* CaScSn6 [P4/mmm]: r²SCAN ρλ figure of merit along the worst transport axis 14.8 ×10⁻¹⁶ Ω m²
* Y5PtIn4 [P4/mmm]: r²SCAN avg. Bader charge (Y) 1.47 e, avg. Bader charge (Pt) -2.00 e, avg. Bader charge (In) -1.34 e
* Cu3O2(BO3) [P2_1/c]: r²SCAN avg. Bader charge (Cu) 1.27 e, avg. Bader charge (B) 2.41 e, avg. Bader charge (O) -1.24 e
* VFe8 [I4/mmm]: r²SCAN ⟨ε2^inter⟩ (800–2500 nm) 32
* La2Ir4ZnSn3 [P-4m2], 193Ir Mössbauer spectrum: r²SCAN average isomer shift relative to Ir metal -0.11 mm/s
* NaTl2In3Cl6 [C2/m]: HSE calculated minimum direct band gap 2.33 eV, calculated band gap with SOC 1.98 eV, calculated smallest direct gap including spin–orbit coupling (SOC) 2.24 eV
* RbNiPuBr6 [P-31c]: r2SCAN+U Rb 4p orbital occupancy per atom 6.0, occupied Rb 4p band centre relative to the VBM -10.08 eV, Ni 3d orbital occupancy per atom 8.3, occupied Ni 3d band centre relative to the VBM -4.01 eV, Pu 6d orbital occupancy per atom 1.8, Pu 5f orbital occupancy per atom 5.2
* Mg2SnBr6 [P-31m]: r2SCAN+rVV10 principal component of the electric field gradient at the magnesium site 0.058 ×10²¹ V/m², EFG asymmetry (Mg) 0.00, absolute value of eQV_zz/h at the magnesium nucleus 0.278 MHz, highest-frequency Mg NQR line 0.083 MHz, principal component of the electric field gradient at the tin site 2.52 ×10²¹ V/m², EFG asymmetry (Sn) 0.00
* Ba11Bi10 [I4/mmm]: r2SCAN+rVV10 shortest Bi–Bi bond length 3.11 Å, Ba–Bi nearest-neighbor distance 3.38 Å
* Ba3NpF10 [Cmcm]: r2SCAN+U avg. Bader charge (Ba) 1.74 e, avg. Bader charge (Np) 2.83 e, avg. Bader charge (F) -0.81 e
* Na2TlMnI6 [R3]: r2SCAN+U+rVV10 volume 36.6 A^3/atom
* ZrPt3Al2 [P6_3/mmc]: r²SCAN volume-normalized absorption cross section of a small nanosphere in water (400–700 nm) 13 μm²/μm³, volume-normalized absorption cross section of a small nanosphere in water (700–1350 nm) 7.9 μm²/μm³
* Ca7VN6 [Pbcn]: r²SCAN E_f -1.12 eV atom⁻¹
* Ni2FeTi3(PO4)6 [R3]: r2SCAN+U K/G 2.39, speed of longitudinal sound waves 7.97 km s⁻¹, transverse elastic wave velocity vt 4.13 km s⁻¹, vm 4.62 km s⁻¹, characteristic Debye temperature Θ 601 K, lower limit of lattice thermal conductivity 1.7 W/mK
* Zr2CrPt [P4/mmm]: r²SCAN absolute value of eQV_zz/h at the chromium nucleus 11.6 MHz, highest-frequency Cr NQR line 5.78 MHz
* Rb3YCl6 [C2/c]: r2SCAN+rVV10 shifted to the HSE06 gap long-wavelength limit of the optical refractive index n∞ 1.64, electronic contribution to the dielectric constant 2.69, n(589 nm) 1.66, long-wavelength birefringence 0.009, 589 nm birefringence 0.010, Vd 46
* C12H13N3O2S [P-1]: r2SCAN+rVV10 principal component of the electric field gradient at the sulfur site 2.30 ×10²¹ V/m², EFG asymmetry (S) 0.49, absolute value of eQV_zz/h at the sulfur nucleus 3.86 MHz, highest-frequency S NQR line 2.01 MHz
* AgCuIn2Se4 [I-42m]: r2SCAN+rVV10 elastic tensor component C11 74.3 GPa, elastic tensor component C12 54.8 GPa, elastic tensor component C13 52.5 GPa, elastic tensor component C33 72.0 GPa, elastic tensor component C44 24.7 GPa, elastic tensor component C66 26.1 GPa
* AgGa9Al2 [C2/m]: r²SCAN bare Drude plasma energy 8.63 eV, lowest principal unscreened plasma frequency 7.47 eV, ħω of the lowest plasmon 13.56 eV, localised surface plasmon Q factor (−ε1/ε2) for 633 nm light 0.98, solar absorptance of an opaque sample 15 %, light transmittance τv of a 10 nm layer 9 %
* Cs4RbNaSb2 [P-6m2]: r2SCAN+rVV10 E_f -0.54 eV atom⁻¹
* LiCrSnCl6 [P-31c]: r2SCAN+U Cr-projected spin moment magnitude from a calculation with spin-orbit coupling 2.76 Bohr magnetons
* holmium hydride oxide [F-43m]: r²SCAN Ho 5d orbital occupancy per atom 1.4, occupied Ho 5d band centre relative to the VBM -2.58 eV, O 2p orbital occupancy per atom 4.9, occupied O 2p band centre relative to the VBM -2.34 eV, H 1s orbital occupancy per atom 1.2, occupied H 1s band centre relative to the VBM -1.85 eV
* Sr2NiSi3 [Pmm2]: r²SCAN imaginary part of the interband dielectric function at 3 eV 11, imaginary part of the interband dielectric function at 5 eV 7.0
* ScTi5Ga3 [P6_3/mcm]: r²SCAN plasma energy ħω_p 2.17 eV, square root of the mean-square Fermi velocity 2.03 ×10⁵ m/s, electrical resistivity times electron MFP 23.0 ×10⁻¹⁶ Ω m², minimum plasma energy ħω_p 1.43 eV, largest principal plasma frequency 3.16 eV, ρλ product along the best axis 11.7 ×10⁻¹⁶ Ω m²
* LaYSeS [R3m]: r²SCAN imaginary part of the interband dielectric function at 0.5 eV 85, imaginary part of the interband dielectric function at 0.75 eV 25, imaginary part of the interband dielectric function at 1 eV 40, imaginary part of the interband dielectric function at 1.25 eV 13, imaginary part of the interband dielectric function at 1.5 eV 6.0, imaginary part of the interband dielectric function at 2 eV 3.1
* titanium trichloride [P-1]: r2SCAN+U+rVV10 electron effective mass m* 14.00 m0
* La3NpO7 [P-1]: HSE calculated bandgap 3.19 eV
* PbCrPa2O8 [Cmmm]: r²SCAN max. atomic-sphere spin moment ms 2.26 Bohr magnetons
* C4H12N2O13Sr2 [P-1]: r2SCAN+rVV10 K0 20 GPa
* Li2TlF5 [Cmcm]: r²SCAN Li–F nearest-neighbor distance 1.90 Å, Tl–F nearest-neighbor distance 2.12 Å
* Zn3Ga2Cr12Se24 [I-4m2]: r2SCAN shifted to the HSE06 gap long-wavelength limit of the optical refractive index n∞ 3.09, electronic contribution to the dielectric constant 9.55, n(589 nm) 3.68, long-wavelength birefringence 0.002, 589 nm birefringence 0.033, direct absorption edge (α = 1 μm⁻¹) 1.43 eV
* Ba3MnN3 [P6_3/m]: r²SCAN plasma energy ħω_p 1.57 eV, square root of the mean-square Fermi velocity 2.60 ×10⁵ m/s, electrical resistivity times electron MFP 52.2 ×10⁻¹⁶ Ω m², minimum plasma energy ħω_p 0.41 eV, largest principal plasma frequency 2.66 eV, ρλ product along the best axis 18.4 ×10⁻¹⁶ Ω m²